Computed values

formula; case; method; remark; result
P at the Σ5 symmetric tilt grain boundary on the (310) plane with [001] tilt axis in fcc Cu; Cu-site substitution, d = 2.1 Å from the GB plane, GB area per solute 0.81 nm²; r2SCAN; this method missed its lab check; segregation energy from a substitutional site in bulk Cu (negative if bound) -0.26 eV
P at the coincidence interface of Cu(111) with Si-terminated 3C-SiC(111); substituting on the most compressed Cu site, one solute atom per 0.72 nm², matched at 13:9 surface cells, rotated by 13.9°, SiC strained by -1.4% and -1.4%; r2SCAN; "not checked against measurements; an idealized interface, with no sites tried inside the SiC"; segregation energy from a substitutional site in bulk Cu (negative if bound) -0.08 eV
Cl at the Cu(111)/β-Si3N4(0001) coincidence interface; Γ = 1/0.50 atoms/nm², 9:1 interface supercell, twisted by 0°, Si3N4 lattice strained -0.3% and -0.3%; RPBE; "not checked against measurements; an idealized interface, with no sites tried inside the Si3N4"; segregation energy from a substitutional site in bulk Cu (negative if bound) (most stable site) -1.67 eV
Ru at the coincidence interface of Cu(001) with TiN(001); substituting on the most open Cu site, one solute atom per 0.83 nm², matched at 13:9 surface cells, rotated by 33.7°, TiN strained by 1.5% and 1.5%; r2SCAN; "not checked against measurements; an idealized interface, with no sites tried inside the TiN"; segregation energy from a substitutional site in bulk Cu (negative if bound) -0.40 eV
Ti at the Cu(111)/α-Al2O3(0001) coincidence interface with O-terminated α-Al2O3; Γ = 1/0.72 atoms/nm², 13:4 interface supercell, twisted by 13.9°, Al2O3 lattice strained -4.2% and -4.2%; r2SCAN; "not checked against measurements; an idealized interface, with no sites tried inside the Al2O3; a lower, rearranged form isn't counted; the host has moments that may be an artifact"; segregation energy from a substitutional site in bulk Cu (negative if bound) (most stable site) -5.68 eV
Mn at the coincidence interface of Cu(111) with N-terminated WC-type TaN(0001); substituting on the most compressed Cu site, one solute atom per 0.66 nm², matched at 4:3 surface cells, rotated by 30°, TaN strained by -0.6% and -0.6%; r2SCAN; "not checked against measurements; an idealized interface, with no sites tried inside the TaN"; segregation energy from a substitutional site in bulk Cu (negative if bound) -0.21 eV
Ni at the coincidence interface of Cu(111) with Ru(0001); one solute atom per 0.72 nm², matched at 13:12 surface cells, rotated by 16.1°, Ru strained by -2.7% and -2.7%; PBEsol; "not checked against measurements; an idealized interface, with no sites tried inside the Ru"; segregation energy from a substitutional site in bulk Cu (negative if bound) (most stable site) -0.05 eV
In atom at the Cu/Ta2N coincidence interface with Cu(111) parallel to Ta-terminated trigonal Ta2N(0001); Γ = 1/0.72 atoms/nm², 13:9 interface supercell, twisted by 13.9°, Ta2N lattice strained -1.2% and -1.2%; PBEsol; "not checked against measurements; an idealized interface, with no sites tried inside the Ta2N"; segregation energy from a substitutional site in bulk Cu (negative if bound) (most stable site) -0.25 eV
P impurity at the coincidence-matched Cu(111)/Ta(110) (bcc) heterointerface; substituting on the most open Cu site, one solute atom per 0.78 nm², matched at 14:10 surface cells, rotated by 10.2°, Ta strained by 3.1% and -2.7%; r2SCAN; "not checked against measurements; an idealized interface, with no sites tried inside the Ta"; segregation energy from a substitutional site in bulk Cu (negative if bound) -0.78 eV
Bi at the Cu(111)/α-quartz SiO2(0001) coincidence interface with O-terminated SiO2; on the most strongly compressed Cu site, 0.66 nm²/solute, 4:1 matched surface cells, rotated 0°, SiO2 strained by 2.8%/2.8%; r2SCAN; "not checked against measurements; an idealized interface, with no sites tried inside the SiO2"; segregation energy from a substitutional site in bulk Cu (negative if bound) 0.33 eV